We ran DFT-r2SCAN on OsInMg2O6 (space group #146) and found that its energy separation to the next valence band of the same spin is 0.11 eV.